First-principles data

Crystal & Case & Functional & Remark & Result \\
\hline
TiCpCl adsorbed on Si-terminated C49-TiSi2(021) (axes a < c < b) & - & rev-vdW-DF2 & the surface itself rearranges & net Bader charge of the adsorbate 0.24 e; adsorption-induced work function change at a coverage of one adsorbate per 1.36 nm² -0.48 eV; highest harmonic vibrational frequency of the adsorbate 3151 cm⁻¹ \\
CH3CH2CHC adsorbed on Al/Ni-terminated NiAl(110) & - & rev-vdW-DF2 & - & net Bader charge of the adsorbate -1.26 e; adsorption-induced work function change at a coverage of one adsorbate per 0.94 nm² -0.47 eV; highest harmonic vibrational frequency of the adsorbate 3012 cm⁻¹ \\
TiCp2Me2 adsorbed on bare Cu(111) & coverage 1.14 per nm², intact & r2SCAN+rVV10 & - & net Bader charge of the adsorbate 0.02 e; work function change upon adsorption -1.53 eV \\
Mo(CH2CHCH2)Cp adsorbed on Mo(111) & - & rev-vdW-DF2 & - & net Bader charge of the adsorbate -0.95 e; adsorption-induced work function change at a coverage of one adsorbate per 1.2 nm² -0.58 eV; highest harmonic vibrational frequency of the adsorbate 3140 cm⁻¹ \\
O3 adsorbed on hydroxylated wurtzite ZnO(0001), with 5.6 bridging OH per nm² & coverage 0.92 per nm², intact & r2SCAN+rVV10 & the gap nearly closes, so it's sensitive to the cell and method; the slab has an unscreened polarization field; a bond of the surface opens & net Bader charge of the adsorbate -0.83 e; shift in the local vacuum level above the surface upon adsorption 0.86 eV; magnitude of the net Hirshfeld spin moment on the adsorbate 0.90 μB \\
Ru(acac)3 adsorbed on bare W(110) & coverage 0.67 per nm², intact & r2SCAN+rVV10 & partly dissociated, with a bond stretched by over 18%; at best metastable, as a reacted form is lower in r2SCAN+rVV10 & net Bader charge of the adsorbate -3.43 e; work function change upon adsorption -1.45 eV; magnitude of the net Hirshfeld spin moment on the adsorbate 0.00 μB \\
atomic H adsorbed on Rh(111) precovered with 2.5 acac per nm² & 1.57 nm² cell, acac: acetylacetonate & rev-vdW-DF2 & - & net Bader charge of the adsorbate -0.16 e; adsorption-induced work function change -0.01 eV; highest harmonic vibrational frequency of the adsorbate 1186 cm⁻¹ \\
SiMe3(NMe2) adsorbed on diamond(100)-(2×1), with one H on each dimer atom & coverage 0.99 per nm², intact & r2SCAN+rVV10 & - & net Bader charge of the adsorbate -0.01 e; shift in the local vacuum level above the surface upon adsorption -0.12 eV \\
CHNC(CH3)NC adsorbed on Ni(111) & - & rev-vdW-DF2 & - & net Bader charge of the adsorbate -0.74 e; adsorption-induced work function change at a coverage of one adsorbate per 0.85 nm² -0.89 eV; highest harmonic vibrational frequency of the adsorbate 3064 cm⁻¹ \\
ring fragment cyclo[C(C(C)(CH$_2$))CHCHC(CO)CHCH] adsorbed on the Ru(10$\bar{1}$1) facet & - & rev-vdW-DF2 & - & net Bader charge of the adsorbate -1.69 e; adsorption-induced work function change at a coverage of one adsorbate per 1.59 nm² -0.60 eV; highest harmonic vibrational frequency of the adsorbate 3075 cm⁻¹ \\
P2 adsorbed on Si-terminated t-WSi$_2$(112) & - & rev-vdW-DF2 & the surface itself rearranges & net Bader charge of the adsorbate -1.30 e; adsorption-induced work function change at a coverage of one adsorbate per 1.24 nm² -0.01 eV; highest harmonic vibrational frequency of the adsorbate 387 cm⁻¹ \\
HF adsorbed on fluorinated α-Al$_2$O$_3$(0001) with 5.1 terminal F and 5.1 bridging F per nm² & coverage 0.73 per nm², intact & r2SCAN+rVV10 & a bond of the surface opens & net Bader charge of the adsorbate -0.04 e; shift in the local vacuum level above the surface upon adsorption -0.56 eV \\